Calculated properties

We ran HSE06 on MgCd2SnSe4 (Imm2) (remark: doubtful: it includes the strain energy of another functional's geometry) and found that its formation energy is -0.44 eV per atom.